Computed values

tetragonal Nb₂Ru₅B₂Sb (P4/mbm) by DFT (r2SCAN) => mean Nb Bader volume 13.2 Å3, mean Ru Bader volume 15.4 Å3, mean B Bader volume 7.2 Å3, mean Sb Bader volume 15.5 Å3
tetragonal BaMg₂Si (P4/nmm) by DFT (r2SCAN) => mean Ba Bader volume 29.9 Å3, mean Mg Bader volume 18.8 Å3, mean Si Bader volume 45.3 Å3
orthorhombic KCdSb (Pnma) by r2SCAN+rVV10 => mean K Bader volume 21.2 Å3, mean Cd Bader volume 25.8 Å3, mean Sb Bader volume 42.1 Å3
tetragonal Rb₂ReBr₅F (I4mm) by r2SCAN+rVV10 => mean Rb Bader volume 28.8 Å3, mean Re Bader volume 14.2 Å3, mean Br Bader volume 35.9 Å3, mean F Bader volume 19.9 Å3
triclinic Li₃Mn₃TiO₈ (P1̄) by r2SCAN+U => mean Li Bader volume 3.1 Å3, mean Mn Bader volume 8.1 Å3, mean Ti Bader volume 6.5 Å3, mean O Bader volume 13.6 Å3
MnPtGeO6 (P-31c) by r2SCAN+U => mean Mn Bader volume 7.2 Å3, mean Pt Bader volume 11.8 Å3, mean Ge Bader volume 5.9 Å3, mean O Bader volume 10.4 Å3
Ru2Ir3Zn (P4/mmm) by DFT (r2SCAN) => mean Ru Bader volume 12.6 Å3, mean Ir Bader volume 15.8 Å3, mean Zn Bader volume 10.6 Å3
Y2CuB2 (Cmmm) by DFT (r2SCAN) => mean Y Bader volume 15.2 Å3, mean Cu Bader volume 23.5 Å3, mean B Bader volume 13.2 Å3
monoclinic Cs₂UI₄Cl₂ (C2/m) by r2SCAN+U => mean Cs Bader volume 41.9 Å3, mean U Bader volume 20.9 Å3, mean I Bader volume 53.7 Å3, mean Cl Bader volume 36.3 Å3
tetragonal AcCdPO (P4/nmm) by DFT (r2SCAN) => mean Ac Bader volume 23.4 Å3, mean Cd Bader volume 19.1 Å3, mean P Bader volume 28.3 Å3, mean O Bader volume 14.5 Å3
orthorhombic Gd₃Ni₂Hg₂ (Cmmm) by DFT (r2SCAN) => mean Gd Bader volume 18.8 Å3, mean Ni Bader volume 17.5 Å3, mean Hg Bader volume 31.5 Å3
tetragonal BaCuFeCmO₅ (P4mm) by r2SCAN+U => mean Ba Bader volume 22.2 Å3, mean Cu Bader volume 9.9 Å3, mean Fe Bader volume 8.7 Å3, average Bader volume of Cm 16.0 Å3, mean O Bader volume 12.5 Å3
monoclinic Pt₃Cu₆Au (P2₁/m) by DFT (r2SCAN) => mean Pt Bader volume 17.1 Å3, mean Cu Bader volume 10.7 Å3, mean Au Bader volume 17.9 Å3
tetragonal Zr₄RhCu (I422) by DFT (r2SCAN) => mean Zr Bader volume 18.7 Å3, mean Rh Bader volume 22.9 Å3, mean Cu Bader volume 18.1 Å3
Ag4Au4In (I4/mmm) by DFT (r2SCAN) => mean Ag Bader volume 16.4 Å3, mean Au Bader volume 19.7 Å3, mean In Bader volume 16.0 Å3
tetragonal Ni₁₅RhGe₄ (P4/mmm) by DFT (r2SCAN) => mean Ni Bader volume 10.6 Å3, mean Rh Bader volume 14.2 Å3, mean Ge Bader volume 12.4 Å3
SrCu2AlSe4 (I-42m) by DFT (r2SCAN) => mean Sr Bader volume 18.9 Å3, mean Cu Bader volume 16.1 Å3, mean Al Bader volume 6.0 Å3, mean Se Bader volume 31.2 Å3
Cs2BaU2O7 (I4/mmm) by r2SCAN+U => mean Cs Bader volume 34.6 Å3, mean Ba Bader volume 23.4 Å3, mean U Bader volume 15.3 Å3, mean O Bader volume 15.4 Å3
FrZnNiF6 (Imma) by r2SCAN+U => mean Fr Bader volume 39.1 Å3, mean Zn Bader volume 8.3 Å3, mean Ni Bader volume 7.1 Å3, mean F Bader volume 13.5 Å3
β-B2O3 (Cmc21) by DFT (r2SCAN) => mean B Bader volume 1.1 Å3, mean O Bader volume 11.7 Å3
monoclinic Ba₃PuO₆ (P2₁/c) by r2SCAN+U => mean Ba Bader volume 24.5 Å3, mean Pu Bader volume 13.8 Å3, mean O Bader volume 15.9 Å3
monoclinic MnTiV₄O₁₂ (C2) by r2SCAN+U => mean Mn Bader volume 10.8 Å3, mean Ti Bader volume 6.8 Å3, mean V Bader volume 7.7 Å3, mean O Bader volume 16.1 Å3
hexagonal ScAlSi (P6̄2m) by DFT (r2SCAN) => mean Sc Bader volume 11.6 Å3, mean Al Bader volume 10.4 Å3, mean Si Bader volume 29.2 Å3
TiCuZnIn (Pmmm) by DFT (r2SCAN) => mean Ti Bader volume 11.6 Å3, mean Cu Bader volume 16.1 Å3, mean Zn Bader volume 16.2 Å3, mean In Bader volume 20.0 Å3
MnPd4Pt4 (I4/mmm) by DFT (r2SCAN) => mean Mn Bader volume 9.7 Å3, mean Pd Bader volume 14.6 Å3, mean Pt Bader volume 16.8 Å3
triclinic C₁₆H₁₂F₃NO₄ (P1̄) by r2SCAN+rVV10 => mean C Bader volume 9.4 Å3, mean H Bader volume 5.0 Å3, mean O Bader volume 16.9 Å3, mean N Bader volume 12.7 Å3, mean F Bader volume 14.8 Å3
monoclinic Li₂CeYTe₄ (P2/m) by r2SCAN+rVV10 => mean Li Bader volume 4.4 Å3, mean Ce Bader volume 22.2 Å3, mean Y Bader volume 16.5 Å3, mean Te Bader volume 47.3 Å3
orthorhombic CaMgPtGa (Cmc2₁) by DFT (r2SCAN) => mean Ca Bader volume 14.5 Å3, mean Mg Bader volume 8.1 Å3, mean Pt Bader volume 34.5 Å3, mean Ga Bader volume 25.3 Å3
tetragonal Ba₅Mg₄Ga (P4/mmm) by DFT (r2SCAN) => mean Ba Bader volume 35.1 Å3, mean Mg Bader volume 45.7 Å3, mean Ga Bader volume 42.5 Å3
orthorhombic SrInAlS₄ (Cmcm) by r2SCAN+rVV10 => mean Sr Bader volume 18.7 Å3, mean In Bader volume 19.3 Å3, mean Al Bader volume 5.3 Å3, mean S Bader volume 34.3 Å3
orthorhombic Ba₂MgZrS₅ (Cmc2₁) by r2SCAN+rVV10 => mean Ba Bader volume 25.8 Å3, mean Mg Bader volume 6.2 Å3, mean Zr Bader volume 13.0 Å3, mean S Bader volume 31.4 Å3
monoclinic (NH₄)₂SO₃·H₂O (P2₁/c) by r2SCAN+rVV10 => mean N Bader volume 17.3 Å3, mean H Bader volume 2.4 Å3, mean S Bader volume 14.7 Å3, mean O Bader volume 18.0 Å3